- amorphous InGaZnO4 (cooled at 3 K/ps), O atom (bonded to 1 In and 2 Ga at 1.86 to 2.11 Å), defect-free, quenched sample 7: r2SCAN (remark: such values missed their lab check; a learned potential made the glass) quadrupole coupling C_Q of ¹⁷O 5.81 MHz, field-gradient asymmetry η 0.39